DFT results

Task: estimate the r2SCAN meta-GGA result for Ba6Au3N2 (space group I4/mmm).
Answer: reflectivity (450 nm) 17 %, reflectivity (550 nm) 31 %, reflectivity (633 nm) 29 % and reflectivity (650 nm) 31 %